{"formula": "TiW₃", "sg": "P4/mmm", "xc": "r2SCAN", "e-ph resistivity at 300 K (I ∥ ab) [uOhm cm]": 6.991, "c-axis electron-phonon resistivity at 300 K [uOhm cm]": 8.163, "electron-phonon coupling strength λ": 0.318, "electron mean free path λ (300 K) [nm]": 10.79}
{"formula": "BAl₅N₄P₂", "sg": "P3m1", "xc": "HSE06", "theoretical electronic band gap [eV]": 0.0}
{"formula": "Li2ReCl6", "sg": "R-3", "xc": "rVV10", "remark": "doubtful", "direction-averaged hole mass mh (harmonic mean) [m_e]": 2.375}
{"formula": "LaAgSeTe", "sg": "R-3m", "xc": "r2SCANh", "theoretical electronic band gap [eV]": 2.3}
{"formula": "YMoSi", "sg": "P4/nmm", "xc": "HSE06", "theoretical electronic band gap [eV]": 0.0}
{"formula": "Zr₅NbAu₂", "sg": "P-4m2", "xc": "HSE06", "ΔEf [eV atom⁻¹]": -0.3}
{"formula": "Au₂AgNiIn₂", "sg": "C2", "case": "+3% biaxial strain parallel to (010)", "xc": "PBEsol", "remark": "without LO-TO splitting", "highest phonon wavenumber at q = 0 (without LO–TO splitting) [cm^-1]": 212}
{"formula": "Bi₂O₂S", "sg": "Pnnm", "case": "+0.5% [001] uniaxial strain", "xc": "PBEsol", "strain energy Es [meV per atom]": 0.175, "σ_uniaxial (tensile > 0) [GPa]": 0.643}
{"formula": "ZnTl2", "sg": "I4/mcm", "case": "on the lattice of ZnIn2", "xc": "PBEsol", "minimum optical phonon frequency ω_min at the Γ point (imaginary modes negative) [cm^-1]": 39.73}
{"formula": "NiAgGaAl", "sg": "F-43m", "xc": "PBEsol", "bulk modulus B0 [GPa]": 135}
{"formula": "RuCo₃", "sg": "R-3m", "xc": "optB86b-vdW", "theoretical electronic band gap [eV]": 0.0}
{"formula": "NiPSe₃", "sg": "C2/m", "case": "+3.6% biaxial (001) strain at constant perpendicular cell length", "xc": "rVV10", "remark": "not the ground state; without LO-TO splitting", "highest phonon wavenumber at q = 0 (without LO–TO splitting) [cm^-1]": 440}
{"formula": "Rh2ZnSi", "sg": "P4/mmm", "xc": "HSE06", "DOS within ~0.2 eV of EF [states/eV per atom]": 0.265, "mean Fermi speed [10⁵ m/s]": 6.936, "Voigt–Reuss–Hill shear modulus [GPa]": 77.56, "isotropic Young's modulus in the Voigt–Reuss–Hill (VRH) scheme [GPa]": 206.3, "elastic stiffness constant C11 [GPa]": 382.6, "elastic stiffness constant C12 [GPa]": 111.9}
{"formula": "Be₆S₅O", "sg": "P31m", "case": "+0.8% biaxial strain parallel to (0001)", "xc": "PBEsol+D3(BJ)", "strain energy Es [meV per atom]": 1.334, "mean in-plane normal stress in the tension-positive convention [GPa]": 2.123}
{"formula": "BaPbHf₂O₆", "sg": "Imm2", "xc": "HSE06+BSE", "n(589 nm) with excitonic effects": 2.393}
{"formula": "Y₃AuAl₃Ge₂", "sg": "P-62m", "xc": "OFR2", "DOS within ~0.2 eV of EF [states/eV per atom]": 0.470}
{"formula": "BaSn₂S₃", "sg": "C2/c", "xc": "PBEsol", "remark": "doubtful", "electron effective mass m* [m_e]": 0.66}
{"formula": "Cu3Au-type Mn₃Ge", "case": "+1.2% [001] uniaxial strain", "xc": "CHGNet 0.3.0 (machine-learned potential)", "minimum optical phonon frequency ω_min at the Γ point (imaginary modes negative) [cm^-1]": -85.74}
{"formula": "β-HfMo2O8", "sg": "C2/c", "case": "+3% uniaxial strain along [100], other dimensions held", "xc": "HSE06", "minimum optical phonon frequency ω_min at the Γ point (imaginary modes negative) [cm^-1]": 67.08}
{"formula": "TiCu₂", "sg": "P6/mmm", "xc": "SCAN", "theoretical electronic band gap [eV]": 0.0}
{"formula": "BaSr₂Tl₃S₃Cl₃", "sg": "Cm", "xc": "PET-OMAD-S (machine-learned potential)", "mean atomic volume [Å3/atom]": 31}
{"formula": "CsCl-type CoGa", "case": "-1% [001] uniaxial strain", "xc": "r2SCAN", "remark": "doubtful: the average over energy may be far from the value at the Fermi level itself, and can even change the other way", "DOS within ~0.2 eV of EF [states/eV per atom]": 0.624, "mean Fermi speed [10⁵ m/s]": 2.649}
{"formula": "SrYZn₄", "sg": "Immm", "xc": "r2SCAN+SOC", "theoretical electronic band gap [eV]": 0.0}
{"formula": "RbKCsRhH6", "sg": "P3m1", "xc": "r2SCAN", "theoretical electronic band gap [eV]": 2.0}